First-principles data

compound & space group & system & theory & result \\
\hline
Bi2O3 & P63mc & - & TM & hole mass (harmonic mean over directions) 2.031 m_e \\
hexagonal Sc3Pd2Al3Ga & P-6 & - & HSE06 & formation energy -0.91 eV per atom \\
rhombohedral InNiF6 & R-3 & ferromagnetic order & PBEsol & magnetic moment 0.12 μB per atom \\
tetragonal Ta2Rh2In & I4/mmm & - & HSE06 & calculated band gap 0.00 eV \\